Calculated properties

At the r²SCAN level, ordered Mg0.5Zn0.5Ru (P4mm) shows a mean Bader charge (Mg) of 1.56 e, a mean Bader charge (Ru) of -0.63 e and a mean Bader charge (Zn) of -0.30 e.
At the r²SCAN level, CdLi2O4Si (Pmn2_1) shows a mean Bader charge (Li) of 0.90 e, a mean Bader charge (Cd) of 1.28 e, a mean Bader charge (Si) of 3.30 e and a mean Bader charge (O) of -1.59 e.
According to r2SCAN+rVV10, BaGePbS4 (P2_1/m) has a mean Bader charge (Ba) of 1.53 e, a mean Bader charge (Pb) of 1.14 e, a mean Bader charge (Ge) of 1.42 e and a mean Bader charge (S) of -1.02 e.
According to r2SCAN+rVV10, Fe2Rb4S5 (P-1) has a mean Bader charge (Rb) of 0.81 e, a mean Bader charge (Fe) of 1.14 e and a mean Bader charge (S) of -1.10 e.
According to r²SCAN, Ca4GaMg (C2/c) has a mean Bader charge (Ca) of 1.15 e, a mean Bader charge (Mg) of -2.29 e and a mean Bader charge (Ga) of -2.33 e.
According to r2SCAN+rVV10, C15H17NO2S (P2_1) has a mean Bader charge (C) of -0.02 e, a mean Bader charge (H) of 0.08 e, a mean Bader charge (O) of -1.40 e, a mean Bader charge (N) of -1.42 e and a mean Bader charge (S) of 3.19 e.
At the r²SCAN level, CaAu2 (P63/mmc) shows a mean Bader charge (Ca) of 1.47 e and a mean Bader charge (Au) of -0.73 e.
According to r²SCAN, ordered In0.3Ga0.7 (C2/m) has a mean Bader charge (In) of 0.18 e and a mean Bader charge (Ga) of -0.08 e.